DFT results

CuRbS [P6_3/mmc]; vdW-DF-cx; directional harmonic mean hole mass ⟨1/mh*⟩⁻¹ 0.292 m₀
CdPbSrO2ICl [Cm]; r2SCAN+rVV10; directional harmonic mean hole mass ⟨1/mh*⟩⁻¹ 1.075 m₀
LuGa3SiGe3O14 [C2/m]; PBEsol; directional harmonic mean hole mass ⟨1/mh*⟩⁻¹ 1.912 m₀; shear modulus (VRH average) 49.74 GPa; VRH Young's modulus 137.3 GPa; maximum phonon frequency at Γ (simulation cell) 943.0 cm-1; polycrystalline Poisson's ratio ν (Hill average) 0.380; polycrystalline longitudinal elastic wave velocity vl 6.239 km s⁻¹
PdRb2F6 [P-3m1]; HLE16 (remark: doubtful); directional harmonic mean hole mass ⟨1/mh*⟩⁻¹ 7.729 m₀
ZnN6 [C2]; r2SCAN; directional harmonic mean hole mass ⟨1/mh*⟩⁻¹ 1.752 m₀
CdNa2O2 [I4/mmm]; PBEsol (remark: doubtful); directional harmonic mean hole mass ⟨1/mh*⟩⁻¹ 1.742 m₀
SiSe2 [I-42d]; r2SCAN (remark: doubtful); directional harmonic mean hole mass ⟨1/mh*⟩⁻¹ 0.967 m₀
SiCO4 [P1]; N12 (remark: doubtful); directional harmonic mean hole mass ⟨1/mh*⟩⁻¹ 4.375 m₀
NaCuHgSiSSe3 [P1]; HSE06 (remark: doubtful); directional harmonic mean hole mass ⟨1/mh*⟩⁻¹ 1.116 m₀
ordered Cs0.5K0.5GeF3 [Pm]; PBEsol (remark: doubtful: two programs disagree under PBEsol); directional harmonic mean hole mass ⟨1/mh*⟩⁻¹ 1.434 m₀
Ba2SrTiSn2O9 [P-3m1]; AM05; directional harmonic mean hole mass ⟨1/mh*⟩⁻¹ 1.067 m₀
ordered Cs2AuP0.5As0.5 [Amm2]; r2SCAN+D4; directional harmonic mean hole mass ⟨1/mh*⟩⁻¹ 0.907 m₀
AgBSe2 [Cc]; PBEsol; directional harmonic mean hole mass ⟨1/mh*⟩⁻¹ 0.595 m₀; shear modulus (VRH average) 11.63 GPa; VRH Young's modulus 30.36 GPa; polycrystalline Poisson's ratio ν (Hill average) 0.306; polycrystalline longitudinal elastic wave velocity vl 2.838 km s⁻¹
ZnPbSeTe [Cc]; PBEsol; directional harmonic mean hole mass ⟨1/mh*⟩⁻¹ 0.387 m₀; shear modulus (VRH average) 13.24 GPa; VRH Young's modulus 35.14 GPa; polycrystalline Poisson's ratio ν (Hill average) 0.328; polycrystalline longitudinal elastic wave velocity vl 2.713 km s⁻¹
Al5AsSb4 [R3m]; PBEsol; directional harmonic mean hole mass ⟨1/mh*⟩⁻¹ 0.182 m₀; shear modulus (VRH average) 30.12 GPa; VRH Young's modulus 76.69 GPa; C11 101.2 GPa; C12 35.72 GPa
pyrochlore Hf2Lu2O7 [Fd-3m]; PBEsol (remark: doubtful); directional harmonic mean hole mass ⟨1/mh*⟩⁻¹ 0.748 m₀